First-principles data

r²SCAN+rVV10 predicts that Cs3PaS6Sn2 in C2/m, #12 has a V/N of 30 Å^3/atom.
r2SCAN meta-GGA gives MnPd4In3 in P4/mmm a V/N of 17 Å^3/atom.
r2SCAN meta-GGA gives Sr2Pt4CuGe3 in P-4m2 a V/N of 19 Å^3/atom.
r2SCAN meta-GGA gives Ca4Ni13C4 in Cmmm a V/N of 13 Å^3/atom.
r2SCAN meta-GGA gives Ga7La2Ni in P-4m2, #115 a V/N of 19 Å^3/atom.
r2SCAN meta-GGA predicts that Cu2IrS4 in Imma, #74 has a V/N of 17 Å^3/atom.
r2SCAN meta-GGA predicts that AlAuS2 in P2/c, #13 has a V/N of 19 Å^3/atom.
r²SCAN+rVV10 gives In2Se3U in C2/m, #12 a V/N of 29 Å^3/atom.
r²SCAN+U predicts that I8Mn2PuRb in P-3, #147 has a V/N of 45 Å^3/atom.
r2SCAN meta-GGA gives AlHf4N2Sn in P-6m2, #187 a V/N of 16 Å^3/atom.
r2SCAN meta-GGA predicts that In2NNi6 in Fm-3m, #225 has a V/N of 12 Å^3/atom.
r2SCAN meta-GGA predicts that Li2NpSe4Sr in P2/m, #10 has a V/N of 25 Å^3/atom.
r2SCAN meta-GGA predicts that HfMn5Nb4 in P4/mmm, #123 has a V/N of 14 Å^3/atom.
r2SCAN meta-GGA predicts that CsF12Sc3Tl2 in R-3m, #166 has a V/N of 19 Å^3/atom.
r²SCAN+rVV10 predicts that W3MoTe2Se2S4 in P3m1 has a V/N of 20 Å^3/atom.
r2SCAN meta-GGA predicts that LiVOF4 in P21/c has a V/N of 11 Å^3/atom.
r2SCAN meta-GGA gives B4Ca2Fe5 in Fmmm, #69 a V/N of 12 Å^3/atom.
r2SCAN meta-GGA gives Ba2InO5Tl in Ima2, #46 a V/N of 17 Å^3/atom.
r2SCAN meta-GGA predicts that La3Sc2S7 in Cm has a V/N of 23 Å^3/atom.
r2SCAN meta-GGA gives Na4Rh3S8V in R-3m, #166 a V/N of 18 Å^3/atom.
r²SCAN+rVV10 predicts that IrTe3Y4 in Cmmm, #65 has a V/N of 28 Å^3/atom.
r²SCAN+rVV10 predicts that AsBiSnSr2 in P2_1/m, #11 has a V/N of 35 Å^3/atom.
r2SCAN meta-GGA gives BaAuGe in P63/mmc a V/N of 28 Å^3/atom.
r²SCAN+U predicts that Be2F8PuTl in P-1, #2 has a V/N of 15 Å^3/atom.